r²SCAN+rVV10 predicts that HfCp2Me2 adsorbed on amorphous HfO2 with 6.7 OH per nm² (non-dissociative adsorption, θ = 0.84 nm⁻²) (remark: one small patch, and a learned potential made the glass) has a shortest adsorbate-surface H(ads)···Hf(surf) contact (non-bonded) of 3.12 Å and a largest Hf-C bond length change, adsorbed minus free molecule of 0.036 Å.